First-principles data

Q: What does PBE give for monoclinic ZnSiO₃ in C2/m, No. 12 (remark: without LO-TO splitting)?
A: The top optical phonon is 884 cm⁻¹.